Simulation summary

Crystal & Space group & Functional & Remark & Electron effective mass m* [m_0] \\
\hline
ZrHf₂S₄Se₂ & P3m1 & r²SCAN+rVV10 & - & 0.55 \\
Pb2SnTiO6 & P4/mmm & DFT (PBE) & doubtful & 0.73 \\